{"formula": "homogeneous gas reaction WO₂Cl₂ + SiH₃ → WO₂Cl + SiH₃Cl (abstraction route)", "xc": "PBE0-D3(BJ)//ωB97X-D3(BJ)", "remark": "the same calculation in ωB97M-V missed its lab check on activation energies; the saddle lies below the separated products; strong spin-orbit coupling is left out", "ΔH‡(298 K) relative to separated reactants on the doublet surface [kJ mol⁻¹]": -18.1}
{"formula": "the gas-phase reaction SiH3(NMe2) → SiH2 + HNMe2", "xc": "PBE0-D3(BJ)", "remark": "not checked against measurements; the saddle lies below the separated products", "one-step activation enthalpy at 298 K [kJ mol⁻¹]": 260.7, "activation entropy ΔS‡ at T = 298 K and p = 1 bar for a single step [J/(mol K)]": 2}
{"formula": "the gas-phase reaction SbH2(NEtMe) → SbH3 + MeN=CHMe", "xc": "ωB97M-V//PBE0-D3(BJ)", "remark": "not checked against measurements", "one-step activation enthalpy at 298 K [kJ mol⁻¹]": 261.0, "G_TS − G_reactants at 298 K and 1 bar, single step [kJ mol⁻¹]": 261, "G_TS − G_reactants at 500 K and 1 bar, single step [kJ mol⁻¹]": 260, "G_TS − G_reactants at 700 K and 1 bar, single step [kJ mol⁻¹]": 260}
{"formula": "addition WO₂Cl₂(g) + N₂H₄(g) → WO(NH₂NH)(OH)Cl₂(g)", "xc": "ωB97M-V//ωB97X-D3(BJ)", "remark": "not checked against measurements", "enthalpy barrier at 298 K with respect to the free reactants on the singlet potential energy surface [kJ mol⁻¹]": 37.2}